DFT results

Q: What does rev-vdW-DF2 give for tetragonal Mg2CdPbO4 in P4mm?
A: The a is 4.001 Å, the unit-cell parameter c is 7.643 Å, the crystallographic density Dx is 5.865 g/cm³ and the mean nearest-neighbour (NN) spacing is 2.103 Å.

Q: What does SevenNet-0 (machine-learned potential) give for orthorhombic ordered Hf0.5Zr0.25Ti0.25O2 in Pmm2 (15 GPa)?
A: The volume is 10 A^3/atom.